Calculated properties

We ran DFT (PBEsol) on the band of the torsion of OH bonded to Hf (one mode per cell) at the reacting site before the step Hf-O-H* + Ti(OMe)4 → Hf-O-Ti(OMe)3* + MeOH (earlier: HfCl4 binds at O-H and loses Cl as HCl, then H2O replaces the grafted group's Cl with OH, releasing HCl (three times)) on α-cristobalite SiO2(101) with 4.9 single silanols per nm² (1.6 nm² cell) (remark: such values missed their lab check in r2SCAN+rVV10; less sure, as it couples to atoms that were held) and found that its harmonic wavenumber is 419 cm-1.